Simulation summary

According to LAK on r2SCAN geometries, an O atom (neighbours Ga at 1.89 Å (which has 4 O), In at 2.10 Å (5 O), In at 2.11 Å (4 O); 3.02 Å from the defect) at an O vacancy (charge +1; the missing O was bonded to 1 In and 2 Ga; nearest metals In at 1.8 Å, Ga at 1.8 Å, Ga at 2.8 Å, Ga at 3.2 Å and Zn at 3.6 Å) in a-InGaZnO$_{4}$ at a low density of 4.75 g/cm³ (remark: a learned potential made the glass; this form is never the stable one in HSE06) has a s-like net spin within the atom's PAW radius of 0.009 electrons and a l = 1 projected spin population in the atom's PAW augmentation sphere of 0.056 electrons.

At the HSE06 on r2SCAN+rVV10 geometries level, the P21/c phase of HfO$_{2}$ (lattice-matched to the polar phase's (011) plane under +1% biaxial strain, in its own preferred orientation by energy) (remark: not checked against measurements) shows a top of the occupied states relative to that of the polar orthorhombic Pca2_1 film, anion-aligned of -0.08 eV and a CBO with respect to the polar Pca21 film, aligned at the anions of -0.41 eV.